derived from r²SCAN and from the RPA on formation and cohesion (on r²SCAN's orbitals) predicts that As1 Pt1 Sc1 [#216] has a formation energy difference (RPA − DFT) of 0.09 eV/atom.

r²SCAN+rVV10 gives Cu2SnTaTe5 [P1] a mean atomic volume of 27.8 Å³ per atom.

r²SCAN+rVV10 gives a (100)-oriented Bi2 Cd1 In1 Rb1 surface [#10] an E_vac − E_F of 2.84 eV.

r²SCAN+U gives La2 Ni1 O5 [#11] a calculated bandgap energy of 0.29 eV.

DFT (r2SCAN) predicts that C35 Os8 Ta36 [#147] (no spin) has an elastic shear modulus of 175 GPa and a modulus of elasticity of 447 GPa.

r²SCAN+U predicts that O3 Sc1 V1 [#62] has an elastic shear modulus of 82 GPa and a modulus of elasticity of 217 GPa.

r²SCAN+rVV10 gives a (100)-oriented Ag1 Al1 Cu1 Fe1 Te4 surface [#25] a γ_surf of 0.46 J/m2.

r²SCAN+rVV10 predicts that Ir1 Sb1 Zn2 [#2] has a mean atomic volume of 17.2 Å³ per atom.

r²SCAN+rVV10 gives CrSn3P4 [R-3m] (remark: the magnetic order is undecided) a net spin moment of 0.46 Bohr magnetons per atom.

DFT (r2SCAN) gives Al2 Si1 [#51] a formation energy from the elements of 0.03 eV/atom.

DFT (r2SCAN) predicts that a (001)-oriented Hf4 Li6 Na6 S18 Ti3 surface [#2] has an E_vac − E_F of 1.56 eV.

DFT (r2SCAN) gives Fe1 Ga1 Mg1 [#51] a largest site-resolved magnetic moment of 2.60 μB, a μ_0M_s of 0.00 T, a Fermi-level spin polarization magnitude of 0.00 % and an energetic preference for ferromagnetism over the lowest-lying alternative ordering of -83 meV per magnetic atom.